Calculations on P on C's site at the C core of the 90° Shockley partial in SiC (space group F-43m) (Burgers vector 1/6⟨112⟩, line along ⟨110⟩, glide plane (111), core structure: glide set, with the double-period reconstruction, one defect per 12.3 Å of line) with r2SCAN (remark: this method missed its lab check in Si) yield a binding energy to the dislocation in charge state +1 (positive = attractive) of 1.78 eV. Calculations on cyclo[CCHCHCHCHCH](ads) → CHCHCHCHCCH(ads) on Cu(111) with optB88-vdW//rev-vdW-DF2 (remark: the same calculation in rev-vdW-DF2 missed its lab check) yield an E<sub>TS</sub> − E<sub>IS</sub>, with the adsorbed reactant as initial state of 2.64 eV. Calculations on substitutional La on the W site in amorphous W<sub>2</sub>C (site average) with RPBE on r²SCAN geometries (remark: not checked against measurements; a learned potential made the glass; some hops end in hardly any well; some hops differ from the host atom's; only 1 site gave a value; sites were chosen for an easy hop of the host's atom) yield a vacancy-hop activation energy relative to W self-diffusion (migration barrier difference minus binding energy) of -1.87 eV. Calculations on Ru on Zn's site in MgZn7Se8 (space group F-43m) (an ordered alloy, on the 4b site with 4 Se neighbours at a mean 2.47 Å) with r²SCAN with HSE06 band edges yield a most positive stable charge state of 2 e and a lowest stable charge state of -1 e. With RPBE, we obtain for indium diffusion along the Σ11 (113)[1-10] symmetric tilt grain boundary in face-centered cubic rhodium (remark: the same calculation in r2SCAN missed its lab check) an E<sub>segr</sub> vs the solute in its ground-state site in bulk Rh (<0 = bound) of -0.34 eV. Calculations on the point defect H<sub>i</sub> in inverse spinel zinc orthostannate (space group P4<sub>1</sub>22, tetragonal) with r2SCAN yield a net atomic charge of H from Bader analysis, defect charge state +1 of 0.60 e. With ωB97M-V/SMD//B3LYP-D4, we obtain for the F⁻-assisted reaction Si(OSiH<sub>3</sub>)<sub>3</sub>-OH + H2O (aq, Si-O cleavage, SiO<sub>2</sub> cluster model) (1 M etchant, 3 more waters treated explicitly, associative channel) (remark: this method missed its lab check) an electronic energy ΔE of the product complex referenced to the free reactants of -50.5 kJ mol⁻¹. Calculations on the reaction Mo((CH3)3CN)2(N(CH3)2)2* → Mo((CH3)3CN)2(CH3NCH2)(N(CH3)2)* + H* on Mo(321) precovered with 5.4 Si per nm² (1.67 nm² cell) with RPBE//rev-vdW-DF2 (remark: the clean surface's value is doubtful) yield a change in transition-state energy from the clean surface, with both energies relative to the gas of 1.58 eV. Calculations on the reaction SiBr2Cl* → SiBrCl* + Br* on Si-terminated HfSi(210) (axes b < c < a) with harmonic transition-state theory on optB88-vdW//rev-vdW-DF2 (remark: the same calculation in rev-vdW-DF2 missed its lab check on barriers) yield a decadic logarithm of the forward rate coefficient in s⁻¹ at 200 °C of 12.1, a decadic logarithm of the forward rate coefficient in s⁻¹ at 300 °C of 12.2, a decadic logarithm of the forward rate coefficient in s⁻¹ at 400 °C of 12.2 and a log10 of the reverse reaction rate per site in s⁻¹ at unit coverages and 300 °C of 9.0. With harmonic transition-state theory on rev-vdW-DF2, we obtain for the reaction O2* → 2 O* on Ru(10-15) precovered with 0.6 cymene per nm² (1.69 nm² cell, cymene: p-cymene) (remark: this method missed its lab check on clean surfaces' barriers; an adsorbed state may be short-lived; it may split as it lands; the search may have missed a lower arrangement of the layer) a decadic logarithm of the forward rate coefficient in s⁻¹ at 200 °C of 11.1, a decadic logarithm of the forward rate coefficient in s⁻¹ at 300 °C of 11.5 and a decadic logarithm of the forward rate coefficient in s⁻¹ at 400 °C of 11.7. With r²SCAN ΔSCF, we obtain for F<sub>O</sub>–Vac<sub>O</sub> in zircon-type hafnium silicate (charge +3, atom: O with 2 Si at 1.70 to 1.72 Å and 2 Hf at 2.35 to 2.52 Å, 1.7 Å from the defect) (remark: such values missed their lab check) an O 1s core-level shift (CLS) referenced to the ideal bulk crystal of 2.97 eV, an O 1s BE shift due to initial-state effects, relative to the perfect lattice of 2.80 eV and a final-state relaxation contribution to the O 1s BE shift from the perfect-lattice value of 0.17 eV. Calculations on the point defect Pt<sub>i</sub> in tetragonal perovskite barium titanate with DD-RSH-CAM + a hydrogenic model with r²SCAN's band mass (remark: the perfect host is probably unstable at 0 K; a lower state may be missing; spin-orbit coupling matters here, and is left out; less sure for a partly filled d or f shell; this method missed its lab check) yield a transition level ε(+1/+2) measured from the VBM of 4.31 eV, a transition level ε(+1/+2) measured down from the CBM of 0.00 eV, a transition level ε(0/+1) measured from the VBM of 4.31 eV and a transition level ε(0/+1) measured down from the CBM of 0.00 eV. Calculations on the first TS of Si-N bond scission by the OH⁻ ion in aqueous solution (Si(NH<sub>2</sub>)<sub>2</sub>(OH)-NHSiH<sub>3</sub> cluster model of silicon nitride) (6 further explicit waters, etchant at 1 mol/L, associative path; at this point: Si-O forms and H transfer) with B3LYP-D4/C-PCM yield a Si–N(leaving group) distance of 1.724 Å, a magnitude of the unstable-mode frequency of 98 1/cm, a silicon–oxygen separation along the forming bond of 2.318 Å and an angle between the forming bond and the leaving-group bond of 84 °. With r²SCAN+rVV10 on r²SCAN geometries, we obtain for amorphous Al<sub>2</sub>O<sub>3</sub> with one added Tl atom (in the 0 charge state, mean over the most stable site of each cell) (remark: not checked against measurements; a learned potential made the glass; charge or spin leaves the guest in some cells) a solution energy with respect to elemental bulk Tl of 2.37 eV and a solution energy relative to a free thallium atom of 0.02 eV. With LAK on r²SCAN geometries, we obtain for a Zn atom (neighbours O at 1.90, 2.01, 2.06 and 2.11 Å; nearest metal Ga at 2.73 Å; 2.24 Å from the defect) at an O vacancy (charge +1; the missing O was bonded to 2 Ga and 1 Zn; nearest metals Ga at 1.9 Å, Zn at 2.2 Å, Ga at 2.7 Å, Ga at 3.1 Å and Ga at 3.3 Å) in gallium zinc oxide (amorphous, 2 Ga per 1 Zn) (remark: not checked against measurements; a learned potential made the glass; the isotropic part lacks core polarization; this form is never the stable one in HSE06) an a<sub>iso</sub>(⁶⁷Zn) of 8.3 MHz, a principal value of A(⁶⁷Zn) with the smallest magnitude of 6.4 MHz, an intermediate-magnitude ⁶⁷Zn A-tensor principal component of 8.2 MHz and a principal ⁶⁷Zn hyperfine coupling constant of largest magnitude of 10.3 MHz. Calculations on gaseous C4H2 (name: butadiyne) with G0W0@ωB97X-D3(BJ)//ωB97X-D3(BJ) (remark: not checked against measurements) yield a BE of occupied level 5 (levels counted from the highest, degeneracies grouped) of 20.6 eV, a BE of occupied level 6 (levels counted from the highest, degeneracies grouped) of 24.2 eV and a BE of occupied level 7 (levels counted from the highest, degeneracies grouped) of 25.6 eV.